At the r2SCAN+D3(BJ)-ATM level, B8 aluminum phosphide shows a density of states within about 0.4 eV of the Fermi level of 0.146 states/eV per atom.
At the HSE06 level, C14 Laves phase KNa2 shows a density of states within about 0.4 eV of the Fermi level of 0.504 states/eV per atom.
At the HSE12s level, Au replacing Ru (14-fold site) in tetragonal CaNb2Ru3 [P4/mmm] (1 out of 12) shows a density of states within about 0.4 eV of the Fermi level of 0.358 states/eV per atom.
At the PBEsol level, tetragonal ordered Zr0.25Ti0.75V2N [I4mm] shows a density of states within about 0.4 eV of the Fermi level of 0.816 states/eV per atom and an energy of mixing from TiV2N and ZrV2N in the P4/nmm structure of 25.74 meV/atom.
At the HSEsol level, trigonal Au3In4Sn2 [P-3m1] shows a density of states within about 0.4 eV of the Fermi level of 0.321 states/eV per atom.
According to LDA, hexagonal Mo2CSi [P-6m2] has a density of states within about 0.4 eV of the Fermi level of 0.495 states/eV per atom.
At the HISS level, a neutral S vacancy (site 2 of 8) in Zr2WMoS8 [Pm] (24-atom cell) shows a density of states within about 0.4 eV of the Fermi level of 0.229 states/eV per atom.
At the PBEsol level, In substituting for Au (11-fold site) in ZrAu3Al2 [P63/mmc] (1 in 18) shows a density of states within about 0.4 eV of the Fermi level of 0.407 states/eV per atom.
At the r2SCAN level, rhombohedral Ti2MnCo6As6 [R-3] shows a density of states within about 0.4 eV of the Fermi level of 0.615 states/eV per atom, a spin polarisation near the Fermi level of -6.39 %, a largest spin moment on one atom of 4.033 μB and an energy of mixing from TiCo2As2 and MnCo2As2 in the P-3m1 structure of -6.828 meV/atom.
According to BEEF-vdW, Bi replacing Sn (next to 6 Ag and 6 Sn) in trigonal Pd4Ag5Sn3 [P3m1] (1 out of 12) has a density of states within about 0.4 eV of the Fermi level of 0.348 states/eV per atom.
According to HSE12, a neutral Zr vacancy defect (next to 4 Hf and 8 Zr) in tetragonal HfZr6In [P4/mmm] (32-atom supercell) has a density of states within about 0.4 eV of the Fermi level of 0.808 states/eV per atom.
At the r2SCAN+rVV10 level, Sb replacing Sn in trigonal LaPtSn [P31m] (1 out of 9) shows a density of states within about 0.4 eV of the Fermi level of 0.422 states/eV per atom.